formula  symmetry  functional  remark  result
PtFeZr2Sb2  I-42d  MACE-MPA-0 (machine-learned potential)  -  modulus of rigidity (Hill average) 59.33 GPa; VRH-averaged elastic modulus E 157.3 GPa; single-crystal elastic constant C11 229.7 GPa; single-crystal elastic constant C12 115.1 GPa; single-crystal elastic constant C13 107.9 GPa; single-crystal elastic constant C33 235.0 GPa
Cd3ZnCa4Ba4  Cm  PET-OMAD-S (machine-learned potential)  -  modulus of rigidity (Hill average) 8.69 GPa; VRH-averaged elastic modulus E 21.48 GPa; maximum zone-centre phonon frequency ω_max of the modelled cell 164.1 cm^-1; E_mix (ref. BaCaZn and BaCaCd, both Cmcm) 3.206 meV atom⁻¹; ν_VRH 0.236; v_L (polycrystal) 2.517 km/s
Sc2CoAl3  P63/mmc  MACE-MPA-0 (machine-learned potential)  -  modulus of rigidity (Hill average) 64.09 GPa; VRH-averaged elastic modulus E 160.8 GPa; single-crystal elastic constant C11 179.1 GPa; single-crystal elastic constant C12 65.87 GPa; single-crystal elastic constant C13 71.27 GPa; single-crystal elastic constant C33 213.1 GPa
AgBS2  P21  PET-OMat-S (machine-learned potential)  -  modulus of rigidity (Hill average) 12.87 GPa; VRH-averaged elastic modulus E 32.86 GPa; ν_VRH 0.277; v_L (polycrystal) 3.279 km/s; v_t (polycrystal) 1.821 km/s; Debye temperature Θ_D from the average sound velocity 224.1 K
Ni2Pd2Ru4Si7Ge  Cm  PET-OMat-S (machine-learned potential)  -  modulus of rigidity (Hill average) 80.15 GPa; VRH-averaged elastic modulus E 207.7 GPa; maximum zone-centre phonon frequency ω_max of the modelled cell 419.1 cm^-1; E_mix (ref. Ru2PdNiGe4 and Ru2PdNiSi4, both Pm) 6.418 meV atom⁻¹; ν_VRH 0.296; v_L (polycrystal) 6.052 km/s
GdCoBC  Cc  PET-OMat-S (machine-learned potential)  -  modulus of rigidity (Hill average) 64.47 GPa; VRH-averaged elastic modulus E 168.8 GPa; maximum zone-centre phonon frequency ω_max of the modelled cell 1161 cm^-1; E_mix (ref. GdCoC2 and GdCoB2, both Cc) -32.01 meV atom⁻¹; ν_VRH 0.309; v_L (polycrystal) 5.560 km/s
HHgOF  Pmn21  SevenNet-0+D3(BJ) (machine-learned potential)  -  modulus of rigidity (Hill average) 12.65 GPa; VRH-averaged elastic modulus E 35.74 GPa; ν_VRH 0.412; v_L (polycrystal) 3.289 km/s; v_t (polycrystal) 1.270 km/s; Debye temperature Θ_D from the average sound velocity 184.6 K
Zr2Hf5N7  I4/mmm  MACE-MPA-0 (machine-learned potential)  -  modulus of rigidity (Hill average) 126.9 GPa; VRH-averaged elastic modulus E 329.5 GPa; single-crystal elastic constant C11 432.2 GPa; single-crystal elastic constant C12 224.4 GPa; single-crystal elastic constant C13 158.7 GPa; single-crystal elastic constant C33 505.9 GPa
Ni2CoMn  P4/mmm  MEAM (force field)  -  modulus of rigidity (Hill average) 74.38 GPa; VRH-averaged elastic modulus E 196.3 GPa; single-crystal elastic constant C11 244.4 GPa; single-crystal elastic constant C12 141.9 GPa; single-crystal elastic constant C13 151.4 GPa; single-crystal elastic constant C33 258.3 GPa
Al3PdZr2  P6_3/mmc  EAM (force field)  doubtful: it relaxed to a cell whose proportions differ from the given one's by over 8%  modulus of rigidity (Hill average) 31.07 GPa; VRH-averaged elastic modulus E 85.96 GPa; single-crystal elastic constant C11 170.6 GPa; single-crystal elastic constant C12 104.4 GPa; single-crystal elastic constant C13 98.77 GPa; single-crystal elastic constant C33 161.0 GPa
AuAlSe2  C2/m  MACE-MPA-0 (machine-learned potential)  -  modulus of rigidity (Hill average) 17.60 GPa; VRH-averaged elastic modulus E 48.34 GPa; ν_VRH 0.373; v_L (polycrystal) 3.595 km/s; v_t (polycrystal) 1.616 km/s; Debye temperature Θ_D from the average sound velocity 189.4 K
Rh3Ni7  C2/m  MACE-MPA-0 (machine-learned potential)  -  modulus of rigidity (Hill average) 94.44 GPa; VRH-averaged elastic modulus E 246.9 GPa; ν_VRH 0.307; v_L (polycrystal) 5.853 km/s; v_t (polycrystal) 3.088 km/s; Debye temperature Θ_D from the average sound velocity 448.2 K
BeMgPo2  P-4m2  r2SCAN  -  modulus of rigidity (Hill average) 18.14 GPa; VRH-averaged elastic modulus E 47.26 GPa; ν_VRH 0.302; v_L (polycrystal) 3.246 km/s; v_t (polycrystal) 1.727 km/s; Debye temperature Θ_D from the average sound velocity 183.3 K
LaPdAgSn2  P4/nmm  MACE-MPA-0 (machine-learned potential)  -  modulus of rigidity (Hill average) 24.24 GPa; VRH-averaged elastic modulus E 65.89 GPa; single-crystal elastic constant C11 107.1 GPa; single-crystal elastic constant C12 55.78 GPa; single-crystal elastic constant C13 69.37 GPa; single-crystal elastic constant C33 98.42 GPa
SnAuAg3  Cm  PET-OMat-S (machine-learned potential)  -  modulus of rigidity (Hill average) 16.40 GPa; VRH-averaged elastic modulus E 46.12 GPa; E_mix (ref. Ag4Sn and Au4Sn, both I4/m) -25.65 meV atom⁻¹; ν_VRH 0.406; v_L (polycrystal) 3.059 km/s; v_t (polycrystal) 1.215 km/s
Ag2HgSI2  Cmc21  PBEsol  -  modulus of rigidity (Hill average) 7.09 GPa; VRH-averaged elastic modulus E 19.77 GPa; ν_VRH 0.393; v_L (polycrystal) 2.500 km/s; v_t (polycrystal) 1.049 km/s; Debye temperature Θ_D from the average sound velocity 113.5 K